Computed values

Within MACE-MPA-0 (machine-learned potential), LuSc3O6 (R3) is found to have a second-order elastic constant C44 of 84.83 GPa.
MgCo5O6 (Cm) was studied in rigid-ion Morse (force field), where its Voigt–Reuss–Hill shear modulus equals 33.05 GPa, its VRH Young's modulus equals 90.64 GPa, its isotropic Poisson ratio (VRH) equals 0.371, its v_L (polycrystal) equals 5.804 km/s, its polycrystalline shear wave velocity equals 2.627 km/s and its Debye temperature Θ_D from the average sound velocity equals 385.3 K.
Within SevenNet-l3i5 (machine-learned potential), Au5CuSn6 (P-3m1) ((0001) plane strained biaxially by -1.6%) is found to have a volume of 22.9 Å³/atom.
Y2ScAlO6 (P-6m2) (+1% biaxial strain in the (0001) plane, other dimensions held) was studied in PBE, where its strain energy equals 2.661 meV atom⁻¹ and its mean in-plane normal stress in the tension-positive convention equals 3.443 GPa.
CrTiCN (R3m) ((0001) plane strained biaxially by -2%) was studied in PBEsol (remark: not the ground state), where its net magnetization equals 0.21 μB/atom.
Within PBE, ordered Hf0.75Ti0.25O2 (P-4m2) (at the lattice parameters of Hf3ZrO8) is found to have a calculated E_gap of 2.19 eV.
CsAlS2 (Fd-3m) was studied in PBEsol, where its isotropic Poisson ratio (VRH) equals 0.366.
Within PBE+U, Li3LuV4O12 (P1) is found to have a net magnetization of 0.10 μB/atom.
Within PET-MAD-S 1.6 (machine-learned potential), RbPb2PBr2 (P-6m2) ((0001) plane strained biaxially by -2%) is found to have a lowest Γ-point phonon frequency excluding acoustic modes (imaginary reported as negative) of 36.56 cm⁻¹.
Within PBE, MgCd2S3 (P63mc) is found to have a second-order elastic constant C33 of 86.01 GPa, a second-order elastic constant C44 of 15.65 GPa, an isotropic Poisson ratio (VRH) of 0.352, a v_L (polycrystal) of 4.519 km/s, a polycrystalline shear wave velocity of 2.157 km/s and a Debye temperature Θ_D from the average sound velocity of 246.7 K.
ordered InP0.25As0.75 (Pm) was studied in PBEsol, where its calculated E_gap equals 0.00 eV.
Within PBE, ordered PbZr0.5Ti0.5O3 (P4/mmm) (remark: doubtful) is found to have an electron effective mass m* of 0.79 m_e.
ordered Ga2Se1.5Te1.5 (P2/m) (at the lattice parameters of Al4Se3Te3) was studied in PBE+D3(BJ), where its D(E) averaged from about 0.2 eV below to about 0.2 eV above E_F equals 0.356 states/eV per atom.
Within optB88-vdW, WC-type TaN is found to have a D(E) averaged from about 0.2 eV below to about 0.2 eV above E_F of 0.031 states/eV per atom.
Within GFN1-xTB (tight binding), ordered Sn0.25Si1.25Ge0.5C (Pmm2) (remark: without LO-TO splitting) is found to have a highest optical phonon frequency at Γ of 703 cm⁻¹.
Within PBE, NaSbSTe (Pmm2) (at 2 GPa) is found to have a first-shell Na bond distance (max.) of 2.961 Å and a volumetric change of -5.838 %.
AsSb3Se3Te3 (Cm) was studied in PET-OMAD-S (machine-learned potential) (remark: doubtful: it includes the strain energy of another functional's geometry), where its formation energy equals -0.08 eV per atom.
ordered W0.5Mo0.5S2 (P-6m2) ((0001) plane strained biaxially by +1.5%) was studied in PBE+D3(BJ), where its static k value equals 12.5.
BiPd (P6_3/mmc) was studied in PW91, where its D(E) averaged from about 0.2 eV below to about 0.2 eV above E_F equals 0.489 states/eV per atom and its mean Fermi velocity ⟨v_F⟩ equals 8.570 10⁵ m/s.
Within PBE, a two-dimensional crystal of AlCl3 (in-plane strain: +3%, biaxial) is found to have a conduction band minimum below the vacuum level of 2.92 eV.
Within PBEsol, SnHgZnTe3 (Cm) is found to have a calculated E_g^dir of 0.942 eV.
Within HSE06@PBE, BaTlSiH (P3m1) is found to have a calculated E_g^dir of 0.376 eV.
Within MACE-MPA-0 (machine-learned potential), ordered Sn0.125Si0.375Ge0.5 (Amm2) (+2.4% (010) biaxial strain, out-of-plane dimension fixed) is found to have a strain energy of 11.66 meV atom⁻¹ and a mean in-plane normal stress in the tension-positive convention of 3.107 GPa.
fluoroperovskite CsCaF3 was studied in LDA, where its electron effective mass m* equals 0.44 m_e.